DFT results

At the r2SCAN+rVV10 level, KNiPS4 in P42/mnm (evaluated at temperature T = 300 K) shows a median heat-carrier speed in the least thermally conductive direction of 1.3 km/s and a τ_median of heat carriers along the axis of smallest κ of 9.9 ps.